Calculated properties

compound & symmetry & case & method & remark & result \\
\hline
Be2 Hg3 Se4 Te1 & R3m, rhombohedral & - & DFT-LDA & doubtful: it includes the strain energy of another functional's geometry & formation energy -0.2 eV/atom \\
Ge2 S1 Se5 Sn1 & Cm, monoclinic & ε_biax = +0.8% in the (001) plane & HSE06+D3 & - & calculated band gap 1.0 eV \\
LaLuV2O8 & I-4m2 & -2.4% biaxial strain in the (100) plane, other dimensions held & optB88-vdW & - & calculated smallest direct gap 3.024 eV \\
As1 Ba4 N2 P1 Zn2 & Pm, monoclinic & - & HSE & - & mean distance from the Ba site to its first shell of neighbours 2.788 Å \\